DFT results

With r²SCAN + a Boltzmann size-effect model, we obtain for D019 Ir3Mo ((11-20) top surface, current in that plane and perpendicular to [0001], single crystal with fully diffuse surfaces) (remark: not checked against measurements; its bulk resistivity comes from a calculation that missed its lab check) a resistivity of a 5 nm wide square wire at 295 K of 30.5 μΩ·cm, a resistivity of a 10 nm wide square wire at 295 K of 22.9 μΩ·cm and a resistivity of a 20 nm wide square wire at 295 K of 18.8 μΩ·cm.
With r²SCAN+rVV10, we obtain for MoOCl4 adsorbed on bare cubic TaN(100), distorted (coverage 0.65 per nm², intact) (remark: this method missed its lab check; partly dissociated, with a bond stretched by over 18%; the thin slab distorts; the surface is metastable, as it has a lower form; at best metastable, as a reacted form is lower in r2SCAN+rVV10) an electronic adsorption energy ΔE_ads, exothermic negative of -7.55 eV.
Calculations on gaseous Zr(SH)4 (name: tetrakis(sulfanyl)zirconium) with binary-encounter-Bethe (BEB) theory on Hartree-Fock orbitals with an ωB97M-V threshold (remark: not checked against measurements; Hartree-Fock's electronic state may differ from DFT's) yield a total electron ionization cross section at 70 eV of 19.4 Å², a total electron ionization cross section at 100 eV of 18.2 Å², a total electron ionization cross section at 200 eV of 13.7 Å², a total electron ionization cross section at 500 eV of 7.75 Å² and a total electron ionization cross section at 1000 eV of 4.62 Å².
With transition-state theory on rev-vdW-DF2//r²SCAN+rVV10, we obtain for the reaction [CH2O]* + Hf(NMe2)4 → NMe2* + [CH2O]Hf(NMe2)3* (Hf(NMe2)4 = tetrakis(dimethylamido)hafnium) at a full inhibitor layer of trimethoxy(propyl)silane (bound by Si(nPr)(OMe)3 → SiC5H13O2* + CH2O* + ½ H2; 2.0 per nm²) on W(110) (clean surface) (1.48 nm² cell, gas at 10 Pa) (remark: not checked against measurements; an unconfirmed saddle; the product can fall back, so it assumes a further step that takes 1 s; with estimated vibrations) a log10 of net reaction events per site per second at 150 °C, disregarding competing reactions of -31.4, a log10 of net reaction events per site per second at 250 °C, disregarding competing reactions of -29.2 and a log10 of net reaction events per site per second at 350 °C, disregarding competing reactions of -27.6.
With HSE06 on r²SCAN geometries, we obtain for a Zn atom (bonded to 5 O at 2.00 to 2.18 Å) in amorphous indium zinc oxide with an atomic In:Zn ratio of 1:5 (defect-free, quenched sample 2) (remark: such values missed their lab check; a learned potential made the glass) a zinc-67 quadrupolar coupling C_Q of 17.3 MHz.
Calculations on Gd,Sc-codoped t-Hf0.5Zr0.5O2 (P42/nmc) with 6.25% Gd and 6.25% Sc on the cation sublattice and 3.12% of O sites vacant for charge compensation (stress-free, one quasi-random Hf14Zr14Gd2Sc2O62 cell) with r²SCAN+rVV10 (remark: the tetragonal cell is distorted, and is tetragonal only on average) yield a mass per unit volume of 8.039 g/cm³ and an effective polar phonon frequency ω_eff of 237 cm-1.
Calculations on CrB-type SrSi [Cmcm] (r2SCAN structure, axes c < a < b) with DFT (PBEsol) yield a resistivity–mean free path product for transport along a, constant-λ approximation of 40.8 ×10⁻¹⁶ Ω m², a b-axis ρ₀λ figure of merit in the constant-mean-free-path approximation of 69.9 ×10⁻¹⁶ Ω m², a ρ₀λ product along c (constant mean free path approximation) of 23.2 ×10⁻¹⁶ Ω m² and a ρ·λ (constant-MFP model, with ρ taken as 3/Tr σ) of 36.7 ×10⁻¹⁶ Ω m².
Calculations on an isolated Y⁰–Ag⁰ atom pair (lowest electronic state found, head-on collision, by centre-of-mass energy) with scalar-relativistic LDA (remark: not checked against measurements) yield a minimum interatomic separation R_min in a collision at 1 eV of 1.965 angstrom, a minimum interatomic separation R_min in a collision at 3 eV of 1.857 angstrom, a minimum interatomic separation R_min in a collision at 10 eV of 1.653 angstrom, a minimum interatomic separation R_min in a collision at 30 eV of 1.419 angstrom, a minimum interatomic separation R_min in a collision at 100 eV of 1.148 angstrom and a minimum interatomic separation R_min in a collision at 300 eV of 0.915 angstrom.
Calculations on the band of the O-H stretch of OH bonded to Hf (one mode per cell) at the reacting site after the step O-HfCl3* + H2O → O-HfCl2(OH)* + HCl (earlier: HfCl4 binds at O-H and loses Cl as HCl) on hydroxylated α-Al2O3(0001) with a bridging OH density of 15.3 nm⁻² (1.4 nm² cell) with rev-vdW-DF2 (remark: such values missed their lab check in r2SCAN+rVV10; the product may have lower forms) yield a harmonic vibrational frequency of 3724 cm-1.
Calculations on an O atom (neighbours Ga at 1.84 Å (which has 4 O), Zn at 1.91 Å (4 O), Zn at 1.94 Å (4 O)) in amorphous 1:1:4 indium-gallium-zinc oxide (defect-free, quenched sample 4) with HSE06 ΔSCF on r²SCAN geometries (remark: not checked against measurements; a learned potential made the glass) yield a XPS chemical shift ΔEb of the O 1s level relative to its mean in the defect-free film of -0.22 eV.
Calculations on the reaction CH3CH2CH3* → CH3CHCH3* + H* on Al-terminated Al3Ti(110) with rev-vdW-DF2 (remark: this method missed its lab check) yield an intrinsic activation energy of the surface step, from the adsorbed reactant of 1.55 eV and a transition-state level on the energy profile, with the gas-phase reactant as zero of 1.28 eV.
Calculations on H2O2 oxidation of the Si–H bond of the Si model cluster Si(SiH3)(OH)2–H in water (3 further explicit waters, etchant at 1 mol/L, multistep oxidation) with ωB97M-V/SMD//B3LYP-D4 (remark: this method missed its lab check) yield an E_elec(RC) rel. to isolated reactants of -42.3 kJ/mol, an electronic energy of the first transition state (Si–O bond formation with hydrogen transfer) with respect to the isolated reactants of 12.6 kJ/mol, an electronic energy of the intermediate (IM, adduct) relative to the separated-reactant asymptote of 11.4 kJ/mol, an electronic energy of the second transition state relative to the separated reactants (H-O forms, Si-H breaks, O-O breaks and H transfer) of 62.0 kJ/mol and an electronic energy of the product complex relative to the isolated reactants of -497.7 kJ/mol.
With r²SCAN+rVV10, we obtain for a free-standing (-201) film of 6 cation layers cut from β (C2/m) Ga2O3 (indexed on a 12.2 × 3.0 × 5.8 Å cell, 2×1 cell, with 4 H2O taken up on each face per 45 Å² cell) (remark: not checked against measurements) a surface stress component parallel to the 6.08 Å lattice vector (positive = tensile) of 0.38 N/m, a tension-positive surface stress at right angles to the cell's 6.08 Å side of 0.07 N/m and a magnitude of the surface shear stress along the 6.08 Å cell edge of 0.02 N/m.
Calculations on Fe_6/m-HfO2(-111) (clean surface) (lowest form found, unreacted with the surface) with DFT (PBEsol) (remark: the same calculation in r2SCAN+rVV10 missed its lab check) yield a formation energy per atom with respect to bulk metal of 1.81 eV, an Eb = (E_slab + n E_atom − E_cluster/slab)/n of 3.85 eV, an energy cost of dividing into two surface-bound clusters with 4 and 2 atoms of 2.50 eV and an energy cost of dividing into two surface-bound clusters with 3 and 3 atoms of 2.64 eV.
Calculations on the point defect Cu_i in Si (charge +1, no free-carrier scattering, 1e20 defects/cm³) with PBEsol (partly with r²SCAN force constants) + T-matrix and Boltzmann transport (remark: the same calculation in r2SCAN missed its lab check on dopants that give free carriers) yield an average phonon-defect scattering rate at 1 THz due to force-constant changes only of 0.026 ns⁻¹, an average phonon-defect scattering rate at 1.5 THz due to force-constant changes only of 0.16 ns⁻¹, an average phonon-defect scattering rate at 2 THz due to force-constant changes only of 0.83 ns⁻¹, an average phonon-defect scattering rate at 3 THz due to force-constant changes only of 110 ns⁻¹, an average phonon-defect scattering rate at 4 THz due to force-constant changes only of 53 ns⁻¹ and an average phonon-defect scattering rate at 6 THz due to force-constant changes only of 40 ns⁻¹.
With DFT (r2SCAN), we obtain for substitutional Si_(1−x)Sb_x (Fd-3m, x = 3.12%, [Sb] = 1.5×10²¹ cm⁻³) (periodic array of neutral dopants, at the undoped r2SCAN lattice, no spin-orbit coupling) (remark: the same calculation in HSE06 missed its lab check) an εF − εv of 1.105 eV, a m*_opt (electrons) of 0.367 m_e and an unscreened plasma frequency of 2.41 eV.